First-principles data

DD-r2SCANH predicts that C6H4Br2O2Se (Pc) (at 1.5 GPa) has a calculated lowest direct bandgap of 5.170 eV. PBEsol predicts that Hg2Mg2STe3 (P3m1) has a minimum optical phonon frequency ω_min at the Γ point (imaginary modes negative) of 16.63 cm⁻¹. PBEsol gives BiTaMg (P4/nmm) (remark: without LO-TO splitting) a highest phonon wavenumber at q = 0 (without LO–TO splitting) of 237 cm⁻¹. PBEsol gives MnS (P42/mnm) (at 7.5 GPa) a unit cell dimension a of 6.532 Å, a lattice parameter c of 3.165 Å, a crystallographic density D_x of 4.279 g cm⁻³, a mean nearest-neighbor separation of 2.202 Å, a shortest Mn nearest-neighbour distance of 2.202 Å and a distance from Mn to its farthest first-shell neighbor of 2.210 Å. In the lab, MnS (alabandite, Fm-3m) at ambient pressure shows a density of 4.0546 g/cm³ (X-ray). PBEsol predicts that SnFe2Si (P4/mmm) (remark: doubtful) has a compression modulus of 194 GPa. r2SCAN predicts that MnFeRhGe (F-43m) (-2.4% biaxial strain in the (111) plane, other dimensions held) has a net spin moment of 1.0 Bohr magnetons per atom. PET-MAD-S 1.6 (machine-learned potential) gives BaCuO2 (Cmmm) (+1.6% uniaxial strain along [010], other dimensions held) a ΔE vs. the undeformed cell of 2.892 meV atom⁻¹ and a longitudinal stress in uniaxial tension (+) or compression (−) of 3.725 GPa. MS-B86bl gives Pd3BaGe (I4mm) (remark: doubtful: it includes the strain energy of another functional's geometry) a heat of formation of -0.6 eV atom⁻¹. HISS predicts that Al2NiCo3 (Cm) has a net spin moment of 1.0 Bohr magnetons per atom. HSE06 gives Hf5C4Se (R-3m) a N(E) within ~0.2 eV of E_F of 0.373 states/eV per atom. r2SCAN+D3(BJ) gives Hg3Bi2S2Cl8 (C2/m) a harmonic mean of the directional hole effective masses of 1.822 m0. PBEsol gives UCo4Al (F-43m) (remark: doubtful) a N(E) within ~0.2 eV of E_F of 1.390 states/eV per atom. LDA predicts that ZrOsCoGa (F-43m) has a N(E) within ~0.2 eV of E_F of 0.259 states/eV per atom and an average v_F of 2.612 10⁵ m/s. PBEsol gives an ultrathin sheet of In2TeSe (remark: doubtful) a CBM depth below vacuum of 4.5 eV. r2SCAN predicts that TaGe2 (Pnma) has a calculated band gap of 0.0 eV. Measurements on TaGe2 (phase not stated) find a band gap of 0 eV (metallic, no gap). r2SCAN gives Cs4RuO4 (C2/m) a net spin moment of 0.2 Bohr magnetons per atom. PBEsol gives PbSr3S4 (P4/mmm) a stiffness matrix element C13 of 18.51 GPa, a stiffness matrix element C33 of 126.9 GPa, a stiffness matrix element C44 of 21.67 GPa, a VRH Poisson's ratio of 0.253, a polycrystalline longitudinal sound velocity of 4.581 km/s and a polycrystalline transverse sound velocity of 2.635 km/s. PET-OMat-S (machine-learned potential) gives Ir5Pt3Ni2 (Cm) (Cm order with 50% unlike pairs) an average volume per atom of 14 Å^3/atom. r2SCAN predicts that BiCs2SbO4 (C2) has an electron band mass of 0.96 m0. r2SCAN gives Co3YPu4 (I4/mcm) (remark: doubtful) an average volume per atom of 21 Å^3/atom. r2SCAN+D3(BJ) predicts that VSCl (C2/m) (-0.8% uniaxial strain along [010]) has a unit cell dimension a of 11.89 Å, a b-axis lattice constant of 3.216 Å, a lattice parameter c of 5.720 Å, a crystallographic density D_x of 3.621 g cm⁻³, a mean nearest-neighbor separation of 2.333 Å and a shortest S nearest-neighbour distance of 2.272 Å. PBEsol gives FeMoSc (Imma) a net spin moment of 0.2 Bohr magnetons per atom. optPBE-vdW predicts that Fe7Co2 (P-3m1) (+1% biaxial strain in the (0001) plane) has a N(E) within ~0.2 eV of E_F of 0.536 states/eV per atom, a near-E_F spin polarization of -10.70 %, a maximum local spin moment of 2.614 Bohr magnetons, a ΔE vs. the undeformed cell of 2.498 meV atom⁻¹ and an average in-plane stress (tensile positive) of 3.646 GPa. vdW-DF-cx predicts that KBrF2 (R-3m) has a heat of formation of -2.0 eV atom⁻¹. rVV10 gives FePb2C6N6 (P-3) an electron band mass of 1.56 m0. PBEsol predicts that y-Y2Si2O7 (+1% biaxial strain in the (001) plane) has an electron band mass of 0.47 m0. PET-OMAD-S (machine-learned potential) predicts that SnV3C (Cmcm) has a minimum optical phonon frequency ω_min at the Γ point (imaginary modes negative) of 99.79 cm⁻¹. SG4 predicts that Al3Ag5 (C2/m) has a N(E) within ~0.2 eV of E_F of 0.259 states/eV per atom. r2SCAN gives VPt3 (Pm-3m) (+3% biaxial strain in the (001) plane, other dimensions held) (remark: doubtful) an average v_F of 2.853 10⁵ m/s. PBEsol+SOC gives SnZrNi2O6 (R3) (spins ferromagnetic) a net spin moment of 0.4 Bohr magnetons per atom. PBEsol predicts that Cu3MoTe4 (P-43m) has a heat of formation of 0.0 eV atom⁻¹. PBEsol gives AlCr4Mo (F-43m) a heat of formation of -0.1 eV atom⁻¹.